Calculated properties

According to rev-vdW-DF2//r2SCAN+rVV10, hexafluorobutadiene adsorbed on bare α-quartz SiO2(0001), closed by siloxane bridges (molecular adsorption, coverage 0.70 nm⁻²) (remark: not checked against measurements) has an adsorption energy (negative if bound) of -0.33 eV.
According to rev-vdW-DF2//r2SCAN+rVV10, Zr(NEtMe)4 adsorbed on Si(100)-(2×1), with one F on each dimer atom (molecular adsorption, coverage 0.42 nm⁻²) (remark: not checked against measurements; partly dissociated, with a bond stretched by over 18%; at best metastable, as a reacted form is lower in r2SCAN+rVV10) has an adsorption energy (negative if bound) of -1.40 eV.
According to RPBE-D3//r2SCAN+rVV10, (2,4-dimethylpentadienyl)(ethylcyclopentadienyl)ruthenium adsorbed on 4H-SiC(0001), with one OH on each top Si atom (molecular adsorption, coverage 1.02 nm⁻²) (remark: not checked against measurements; an idealized termination) has an adsorption energy (negative if bound) of -0.71 eV.
According to rev-vdW-DF2//r2SCAN+rVV10, AlCl3 adsorbed on β-Si3N4(0001) with 6.0 OH and 6.0 NH per nm² (coverage 0.67 per nm², intact) (remark: not checked against measurements; counts from the monomer, though the vapour can be largely dimers; the surface is metastable, as it has a lower form; a bond of the surface opens) has an adsorption energy (negative if bound) of -1.98 eV.
At the ωB97M-V//r2SCAN+rVV10 level, Mo(CO)6(ads) on a-HfO2, OH site density 6.7 /nm² (molecular adsorption, coverage 0.84 nm⁻²) (remark: not checked against measurements; one small patch, and a learned potential made the glass) shows an adsorption energy (negative if bound) of -0.81 eV.
At the HSE06-D3//r2SCAN+rVV10 level, tBuOH adsorbed on fluorinated α-Al2O3(0001), with 15.3 bridging F per nm² (molecular adsorption, coverage 0.73 nm⁻²) (remark: not checked against measurements) shows an adsorption energy (negative if bound) of -0.37 eV.
According to optB88-vdW//rev-vdW-DF2, SiHCl3 adsorbed on the Rh(111) surface (remark: the same calculation in rev-vdW-DF2 missed its lab check; some starts fell apart, so it may be short-lived) has an adsorption energy E_ads (negative = bound) of -0.64 eV and a ΔE_form with HCl, SiH4 and H2 gases as the energy reference of -3.14 eV.
At the RPBE-D3//r2SCAN+rVV10 level, TiCl4 adsorbed on fluorinated anatase TiO2(001), with 4.7 terminal F per nm² (molecular adsorption, coverage 0.78 nm⁻²) (remark: not checked against measurements; the real surface's reconstruction is left out) shows an adsorption energy (negative if bound) of -0.71 eV.
At the r2SCAN+rVV10//rev-vdW-DF2 level, Al(CH3)Cl2 adsorbed on Al-terminated RuAl(100) (remark: the same calculation in rev-vdW-DF2 missed its lab check) shows an adsorption energy E_ads (negative = bound) of -2.31 eV and a formation energy relative to Al(s), CH4(g), HCl(g) and H2(g) of -3.86 eV.
At the vdW-DF2 level, Hf(NEtMe)4 adsorbed on Mo(110), with half a layer of O in threefold hollows (2×1) (molecular adsorption, coverage 0.55 nm⁻²) (remark: not checked against measurements; at best metastable, as a reacted form is lower in r2SCAN+rVV10) shows an adsorption energy (negative if bound) of -1.32 eV.
At the ωB97M-V//r2SCAN+rVV10 level, AlEt3 adsorbed on a free monolayer of h-BN (coverage 0.74 per nm², intact) (remark: not checked against measurements; counts from the monomer, though the vapour can be largely dimers) shows an adsorption energy (negative if bound) of -0.83 eV.
According to HSE06-D3//r2SCAN+rVV10, GeH4 adsorbed on monolayer MoS2 (freestanding) (molecular adsorption, coverage 0.72 nm⁻²) (remark: not checked against measurements) has an adsorption energy (negative if bound) of -0.32 eV.